Simulation summary

When cubic SrCu₃O₄ (strontium copper oxide) in Pm3̄n is calculated with r2SCAN, the Weiss temperature θ_W is -252 K.